B3LYP-D4/C-PCM predicts that the second transition state (TS2) in the mechanism by which HBr cleaves the Al–P bond of AlCl2(H2O)-PH2 (a cluster representing AlP) in water (3 further explicit waters, etchant at 1 mol/L, its parts already together, a path on which the metal first binds the new group; at this point: Al-Br forms) has a Al-P distance (bond to the leaving group) of 2.502 Å, a magnitude of the imaginary frequency of 40 cm-1, a Al-Br distance (forming bond) of 3.255 Å and an angle between the forming bond and the bond to the leaving group of 74 degrees.

r2SCAN+rVV10//rev-vdW-DF2 gives MoH2Cp2 adsorbed on Mo(110) precovered with 11.4 O per nm² (1.75 nm² cell) (remark: the same calculation in rev-vdW-DF2 missed its lab check on clean surfaces; an adsorbate's ring lies on the surface, and has nearly left its metal; an adsorbed state may be short-lived; it may split as it lands; the layer has a lower arrangement that the search missed) a change in adsorption energy from the clean surface (positive if weaker) of 2.34 eV.

DD-r2SCAN gives the As-Be pair (As_B–Be_B) in cubic boron arsenide (charge-state-specific ground-state geometry) (remark: not checked against measurements) a transition level above valence band (+1/0) of 1.16 eV, a pressure coefficient of the transition level's height above the valence band (+1/0) of 5 meV/GPa and a pressure coefficient of the transition level's depth below the conduction band (+1/0) of -12 meV/GPa.

HISS predicts that a Si dangling bond (backed by two Si and one Ge, a centre of the Pb family) with added O near the interface of SiO2 on Si0.75Ge0.25(001) coherently strained to Si (at a depth of 0.9 Å in the Si0.75Ge0.25 from interface 1) (remark: one site in one model; the site was built around H, so may be tight; a lower structure may be missing; the passivant also bonds to other atoms; includes a wider rearrangement of the stack; its rebonding leaves an atom further out short of a bond; not checked against measurements) has a binding energy (positive if bound) relative to a free O atom (charge 0 before and after) of 7.55 eV, a binding energy (positive if bound) relative to a free O atom (charge -1 before and after) of 7.20 eV, a binding energy (positive if bound) relative to a free O atom (Fermi level at mid-gap of Si0.75Ge0.25) of 7.55 eV and a binding energy (positive if bound) relative to a free O atom (Fermi level at the CBM of Si0.75Ge0.25) of 7.27 eV.